With r²SCAN+rVV10, we obtain for orthorhombic TiMoB in Cmcm an E_form of -0.64 eV/atom.
Calculations on Ta3Ge in I-4 with DFT-LDA yield an E_form of -0.29 eV/atom.
With HSE06 hybrid DFT, we obtain for cubic NaBC4N4 (sodium tetracyanoborate) in Fd-3m an average volume per atom of 20.7 Å3/atom.
With HSE06 hybrid DFT, we obtain for monoclinic In2S5 in C2/m a computed minimum direct energy gap of 2.04 eV.
With r²SCAN+rVV10, we obtain for hexagonal CsDyS2 in P6_3/mmc an elongation of the Wulff polyhedron of 1, a Wulff shape flatness of 1.01, a relative area of the most exposed facet family in the Wulff construction of 47 %, a weighted surface energy of the Wulff shape of 0.62 J m-2, a 5 nm particle formation energy of -2.040 eV/atom and an equilibrium crystal shape (ECS) sphericity Ψ of 0.93.
With r²SCAN, with the LDA for the positron, we obtain for cobalt aluminate spinel a positron bulk lifetime τb of 141.6 ps.
Calculations on GdAuZn2 in Fm-3m with r2SCAN meta-GGA yield a calculated density of 11.09 g/cc, an energy relative to competing phases of 116 meV atom⁻¹, a cohesive energy Ec of 3.05 eV/atom and a total DOS at the Fermi energy of 0.26 per eV per atom.
With GGA-PBEsol, we obtain for orthorhombic Nb4GaC2 in Cmcm an average volume per atom of 13.7 Å3/atom.
With HSE06+D3, we obtain for tetragonal Li2CdSiTe4 in I-42m a computed bandgap of 2.19 eV.
Calculations on the orthorhombic Mn2VO5(001) surface in Pnma with r²SCAN+rVV10 yield a surface energy of 0.90 J m-2.
With r²SCAN+U, we obtain for tetragonal Sr7Cu8MnO16 in I-4m2 a bulk modulus B0 of 120 GPa.
Calculations on the (11-20) surface of Ti2W in P-3m1 with r2SCAN meta-GGA yield an electron work function of 4.54 eV.
Calculations on tetragonal Ag2BeSnTe4 in I-42m (start: HSE06) with GW (G₀W₀@HSE06) yield a computed bandgap of 0.62 eV.
Calculations on ThSi2-type yttrium disilicide in I4_1/amd with r2SCAN meta-GGA yield a surface energy for the energetically favored orientation and termination of 0.56 J m-2 and a work function ϕ of the energetically favoured termination of the easiest-to-form crystal face of 3.84 eV.
Calculations on orthorhombic Ag4SnSe4 in Cmcm with r²SCAN+rVV10 yield a computed bandgap of 0.00 eV.
Calculations on LaBiO3 in R3c with r²SCAN+rVV10 yield a Wulff shape flatness of 1 and a weighted surface energy of the Wulff shape of 0.839 J m-2.